First-principles data

crystal & case & method & remark & top of the slab's occupied states relative to vacuum at the end of the step, with any evolved gas removed [eV] & position of the slab's lowest empty electronic level after the step and loss of any gaseous product (vacuum level set to zero) [eV] \\
\hline
Ge(110) with a monolayer of H (one on each outermost Ge atom) & etch step (*Ge)Ge(OH)3 + H2O(g) + NH3(g) → *GeH + Ge(OH)4(g) + NH3(g) (H2O breaking the last Ge-Ge back bond, with NH3 as the proton's relay; once the site has reacted with 2 H2O), 1.36 nm² cell & r2SCAN+rVV10 & its k-points omit Γ, so the gap may be too wide; may include the relief of strain in an etched pit & -5.01 & -2.83 \\